First-principles data

1. Ru(0001), with a quarter layer of O in hcp hollows (2×2), band of the in-plane vibration of H bonded to three Ru (the higher in wavenumber of 2 such; 2 modes per cell) at the reacting site after the step H2 → H* + H* (H2 dissociates at a bond to H), 1.0 nm² cell: PBEsol (remark: such values missed their lab check in r2SCAN+rVV10; the product may have lower forms) intensity-weighted band centre (harmonic) 822 cm⁻¹
2. gas-phase ion-pair formation e⁻ + SeH(hmds) → Se(hmds)⁺ + H⁻ + e⁻, hmds: bis(trimethylsilyl)amido: B2GP-PLYP-D3(BJ)//ωB97X-D3(BJ) (remark: not checked against measurements; a ground state's spin is unsure) 0 K thermochemical threshold energy 9.58 eV